a free-standing (100) film of 6 cation layers cut from polar orthorhombic (Pca21) ZrO2, polar axis c, 1×2 cell, bare, doped with 1 Zn for Zr and 1 O vacancy per 51 Å² cell, dopants in the outermost cation layer / r2SCAN+rVV10 (remark: not checked against measurements) / average effective coordination number of Zn: 3.4 / mean zinc bond length ⟨d⟩: 1.927 Å / average Bader charge of Zn: 1.27 e / d$_{min}$(Zn–V_O): 2.73 Å / mean Δ(bond vector) far from dopants: 0.02 Å